Simulation summary

With r2SCAN meta-GGA, we obtain for tetragonal HgInGa4Se8 (P-42m) a volume of 27 Å³/atom.

With r2SCAN meta-GGA, we obtain for tetragonal BaCo2As2 (I4/mmm) a volume of 19 Å³/atom.

Calculations on monoclinic Ag2PbS3 (Cc) with DFT (PBEsol) yield a volume of 24 Å³/atom.

With PET-OMAD-S (machine-learned potential), we obtain for monoclinic RuAsSe (P21) ((001) plane strained biaxially by +2%) a volume of 18 Å³/atom.

Calculations on orthorhombic Ta7W (Cmmm) (-1% axial strain in the [100] direction) with PET-MAD-S 1.6 (machine-learned potential) yield a volume of 18 Å³/atom.

With r2SCAN meta-GGA, we obtain for Y2CuAgSe4 (C2/m) (C2/m order with 0% unlike pairs) a volume of 25 Å³/atom.

Calculations on CoPdNi2Si4 (Pm) (-1.5% biaxial strain in the (001) plane) with GFN1-xTB (tight binding) yield a volume of 14 Å³/atom.

With HSE06+D3, we obtain for orthorhombic CIF3 (trifluoroiodomethane) (Cmc21) ((010) plane strained biaxially by +0.75%) a volume of 22 Å³/atom.